| Formula | Symmetry | System | Functional | Remark | Result |
|---|---|---|---|---|---|
| α-AgAlO$_{2}$ | - | Cr-for-Ag substitution, with 7.69% chromium | DFT-PBEsol | - | net spin magnetization integrated over the cell 5 μB; maximum site-projected spin moment 3.326 μB |
| wurtzite ZnSe | P6$_{3}$mc | Sb-for-Se substitution, 1 out of 18 | r2SCAN+D3(BJ) | doubtful | net spin magnetization integrated over the cell 0.989 μB |
| In3Al2N5 | R-3m | neutral In vacancy (site 2 of 2), 40-atom cell | TM | - | net spin magnetization integrated over the cell 2.95 μB; maximum site-projected spin moment 0.152 μB |
| monoclinic HfTiSi$_{2}$O$_{8}$ | Pm | N-for-O substitution (site 8 of 8), 1 out of 32 | DFT-PBEsol | - | net spin magnetization integrated over the cell 1 μB; maximum site-projected spin moment 0.585 μB |
| tetragonal RbCuO | I4/mmm | Ba-for-Rb substitution, 1 out of 12 | DFT (r2SCAN) | doubtful: the moment doesn't fit the electron count, so bands are partly filled on this k-mesh | net spin magnetization integrated over the cell 0.630 μB; maximum site-projected spin moment 0.018 μB |
| orthorhombic Ga$_{3}$Al$_{4}$As$_{6}$Sb | Imm2 | neutral Ga vacancy defect (site 2 of 3), cell size N$_{atoms}$ = 28 | r2SCAN+rVV10 | doubtful: the moment doesn't fit the electron count, so bands are partly filled on this k-mesh | net spin magnetization integrated over the cell 0.762 μB; maximum site-projected spin moment 0.134 μB |
| monoclinic GaAl$_{4}$B$_{3}$N$_{8}$ | Cm | neutral Al vacancy defect (site 1 of 4), cell size N$_{atoms}$ = 32 | r2SCAN+D4 | doubtful: the cell, or its vacuum, may be too small for this result | net spin magnetization integrated over the cell 1 μB; maximum site-projected spin moment 0.560 μB |
| Sc3InAl2N6 | P-3m1 | neutral Al vacancy, 48-atom cell | AK13 | doubtful: the moment doesn't fit the electron count, so bands are partly filled on this k-mesh | net spin magnetization integrated over the cell 2.486 μB; maximum site-projected spin moment 0.285 μB |
| tetragonal HfGeO$_{4}$ | P4/nbm | Sc-for-Hf substitution, 1 out of 8 | DFT-PBEsol | - | net spin magnetization integrated over the cell 0.996 μB; maximum site-projected spin moment 0.040 μB |
| CaMg2MnSe4 | Fmmm | Bi substituting for Se (next to 1 Ca, 4 Mg and 1 Mn), 1 in 16 | r2SCAN+rVV10 | - | net spin magnetization integrated over the cell 1 μB; maximum site-projected spin moment 4.488 μB |
| triclinic Nb$_{2}$O$_{5}$ | P$\bar{1}$ | Sn-for-Nb substitution, 1 out of 8 | DFT (r2SCAN) | - | net spin magnetization integrated over the cell 1 μB; maximum site-projected spin moment 0.782 μB |
| orthorhombic LiMnO$_{2}$ | Fddd | Mg-for-Li substitution, 1 out of 8 | r2SCAN+rVV10 | - | net spin magnetization integrated over the cell 1 μB; maximum site-projected spin moment 4.156 μB |
| Li2BaSiTe4 | I-42m | neutral Li-on-Si antisite, 32-atom cell | vdW-DF-cx | doubtful: the moment doesn't fit the electron count, so bands are partly filled on this k-mesh | net spin magnetization integrated over the cell 1.717 μB; maximum site-projected spin moment 0.235 μB |
| rhombohedral ZnV$_{2}$O$_{4}$ | R3m | neutral O vacancy defect (site 4 of 4), cell size N$_{atoms}$ = 28 | DFT (r2SCAN) | - | net spin magnetization integrated over the cell 16 μB; maximum site-projected spin moment 1.660 μB |
| thortveitite-type In$_{2}$Si$_{2}$O$_{7}$ | - | Ag-for-In substitution, 1 out of 6 | r2SCAN+rVV10 | - | net spin magnetization integrated over the cell 2 μB; maximum site-projected spin moment 0.813 μB |
| hexagonal VSe | P6$_{3}$/mmc | P-for-vanadium substitution, 1 out of 18 | HSEsol | not the ground state | net spin magnetization integrated over the cell 50 μB; maximum site-projected spin moment 2.681 μB |